Computed values

PET-OMat-S (machine-learned potential) run on Li3Cl2Br in No. 156 finished: bulk modulus = 22 GPa
GGA-PBEsol run on Nb4BCP2 in No. 164 finished: density of states within about 0.4 eV of the Fermi level = 0.267 states/eV per atom
r²SCAN run on C54 titanium digermanide(001) surface, film thickness 8.7 Å finished: work function = 4.17 eV
WC run on Al9Nb2Ta(001) surface in No. 71, film thickness 11.5 Å finished: work function = 4.12 eV